| Compound | Space group | Method | Result |
|---|---|---|---|
| CoNi3S4 | P-43m | BEEF-vdW | N(E) within ~0.2 eV of E_F 0.789 states/eV per atom; spin polarization P close to the Fermi level 27.69 %; maximum site-projected spin moment 1.125 μ_B |
| Li2AgSn | F-43m | r2SCAN meta-GGA | N(E) within ~0.2 eV of E_F 0.257 states/eV per atom; mean Fermi velocity ⟨v_F⟩ 10.48 10⁵ m/s; polarization-averaged intraband plasma energy 6.582 eV; ρ × λ (directional average) 12.18 10⁻¹⁶ Ω m² |